According to r²SCAN, Hf substituting for La in CsRbLa2O4 [P-6m2] (1 in 8) has a lattice parameter a of 3.690 Å, a length of lattice vector c of 13.48 Å, a ⟨d⟩ from the doped site to its 6 NNs of 2.169 Å and a per-atom volume change ΔV/V0 of -2.836 %.